Simulation summary

Q: What does PET-MAD-S 1.6+D3(BJ) (machine-learned potential) give for rhombohedral InZnAsSe [#160]?
A: The C$_{44}$ is 22.64 GPa, the ν (Hill average) is 0.309, the polycrystalline P-wave velocity is 4.086 km/s, the speed of sound (shear waves, polycrystal) is 2.148 km/s and the θ$_D$ from elastic constants is 243.4 K.

Q: What does r2SCAN give for monoclinic Ga$_3$B$_5$In$_4$P$_8$As$_4$ [#5]?
A: The density ρ is 4.730 g cm⁻³, the mean NN distance is 2.173 Å, the a-axis lattice constant is 7.378 Å, the unit-cell edge length b is 32.46 Å, the c-axis length is 5.215 Å and the conventional-cell β is 134.5 deg.

Task: estimate the r2SCAN result for a Sn-for-Al substitution in rhombohedral AlZn$_2$AgLa$_4$ [#166] (1 in 4).
Answer: D(E) averaged from about 0.4 eV below to about 0.4 eV above E$_F$ 0.914 states/eV per atom

Q: What does r2SCAN give for hexagonal Al$_3$Pd$_2$IrY$_3$ [#189]?
A: The a-axis lattice constant is 7.035 Å, the c-axis length is 4.132 Å, the density ρ is 7.057 g cm⁻³, the mean NN distance is 2.752 Å and the smallest interatomic separation is 2.621 Å.

Task: estimate the HSE06 result for VHf2SeS5 [Cm] (remark: doubtful: it includes the strain energy of another functional's geometry).
Answer: enthalpy of formation -1.44 eV atom⁻¹

Q: What does rev-vdW-DF2 give for the neutral H interstitial in rhombohedral RhSrF$_6$ [#166] (24-atom cell)?
A: The D(E) averaged from about 0.4 eV below to about 0.4 eV above E$_F$ is 0.603 states/eV per atom, the DOS spin polarization near E$_F$ is -40.21 %, the total spin moment per cell is 2.061 μB and the largest local spin magnetic moment μ$_{spin}$ is 0.604 μB.

Q: What does LDA give for a N-for-O substitution in tetragonal ordered Mg$_{0.25}$Cd$_{0.25}$Zn$_{0.5}$O [#82] (1 in 16) (remark: doubtful)?
A: The computed maximum gap around the Fermi energy is 0.309 eV.

Q: What does LDA give for the neutral Y vacancy in tetragonal CuPt$_3$Y$_2$Ge$_4$ [#115] (30-atom cell)?
A: The D(E) averaged from about 0.4 eV below to about 0.4 eV above E$_F$ is 0.469 states/eV per atom.